Simulation summary

TASK on r2SCAN+rVV10 geometries run on 2H-MoS2 (P63/mmc) with Hf on 4.17% of the Mo sites (7.7×10²⁰ cm⁻³), bulk layered crystal, periodic array of neutral dopants, at the undoped r2SCAN+rVV10 lattice, no spin-orbit coupling (remark: not checked against measurements; the band edge that is followed isn't the host's outermost in this method; its carriers just fill a band of the ordered array, and might be free in a random alloy) finished: computed doping-induced band gap change between the host-like band edges = -0.098 eV
HSE06 run on rutile TiO2 [P42/mnm], vanadium (V, which isn't a vacancy) on Ti's site, charge 0, spin 1/2, about C2v symmetry, nucleus: O with 2 Ti at 1.90 to 1.98 Å and 1 V at 1.96 Å, 1.96 Å from the atom with the most spin, mean of 4 alike (remark: its structure isn't quite that of the measured centre) finished: smallest-magnitude principal value of the ¹⁷O hyperfine tensor = -4.03 MHz, ¹⁷O principal hyperfine coupling constant (middle by magnitude) = 6.45 MHz, principal component of A(¹⁷O) with the largest absolute value = 8.56 MHz, core-polarization contribution to the ¹⁷O isotropic hyperfine coupling constant = 0.20 MHz
LAK on r2SCAN geometries run on non-crystalline In–Ga–Zn oxide with [In]:[Ga]:[Zn] = 2:3:1, hydroxyl's O at interstitial H (charge -1; with two electrons trapped on metals) (remark: such values missed their lab check; a learned potential made the glass; some sites may ionize in a larger cell; some sites aren't minima in HSE06; some sites include a lasting rearrangement of the glass; most sites are probably less stable than at charge +1) finished: mean absolute nuclear quadrupole coupling constant C_Q of oxygen-17 across 34 sites = 5.69 MHz, ¹⁷O C_Q magnitude (min of 34 sites) = 3.80 MHz, greatest magnitude of C_Q = e²qQ/h for ¹⁷O among 34 sites = 7.83 MHz, site-to-site variation in the absolute ¹⁷O quadrupole coupling constant C_Q (1σ, 34 sites) = 0.86 MHz, mean abs(C_Q) of ¹⁷O over 3 sites coordinated by 2 Ga = 6.04 MHz, average magnitude of C_Q = e²qQ/h for ¹⁷O over the 6 sites with a bonding environment of 2 In and 1 Ga = 5.60 MHz
r2SCAN+rVV10 run on N2H4 on the rutile SnO2 (110) surface, bare, coverage 0.78 per nm², intact finished: minimum N-Sn distance between adsorbate N and surface Sn = 2.36 Å, shortest H···O hydrogen-bond distance (adsorbate N-H donor) = 1.86 Å, largest adsorption-induced change in N-N bond length = 0.039 Å, largest change in nitrogen-hydrogen bond length on adsorption = 0.034 Å
RPBE-D3//r2SCAN+rVV10 run on HNMe2 adsorbed on fluorinated α-Al2O3(0001), with 5.1 terminal F and 5.1 bridging F per nm², coverage 0.73 per nm², intact (remark: not checked against measurements; a bond of the surface opens) finished: E_ads (negative for stable adsorption) = -1.63 eV
optB88-vdW//rev-vdW-DF2 run on the reaction Si2H6* → 2 SiH3* on Si-terminated NbSi2(10-12) precovered with 5.2 I per nm², 1.53 nm² cell (remark: not checked against measurements; the surface itself rearranges; an adsorbed state may be short-lived; the layer rearranges into a higher form than its reference, and a lower one may exist) finished: ΔE_rxn (species adsorbed separately) = -0.92 eV
ωB97X-D3(BJ) run on reactant complex of the gas-phase protolysis Hf(N(CH3)2)3Cp + N2H4 → Hf(N(CH3)2)2(NH2NH)Cp + HN(CH3)2, singlet finished: d(H–N) for the bond formed by the reaction = 2.22 Å, Mayer bond order of the H–N bond formed in the reaction = 0.00
DD-PBE0 on HSE06 geometries run on β-gallia, defect pair of Si substituting for Ga and Ca substituting for Ga, charge +1, spin 1/2, on the Ga site with 4 O at a mean 1.84 Å and the Ga site with 6 O at a mean 2.00 Å, about C1 symmetry, nucleus: O with 2 Ga at 1.91 to 2.06 Å and 1 Ca at 2.32 Å, with the most spin finished: isotropic part of the ¹⁷O hyperfine tensor = -53.8 MHz, anisotropic ¹⁷O hyperfine coupling constant b (A∥ = a + 2b) = -128 MHz, electric quadrupole interaction constant eQV_zz/h of O-17 = -14.5 MHz, Voronoi spin population of the atom = 0.869 electrons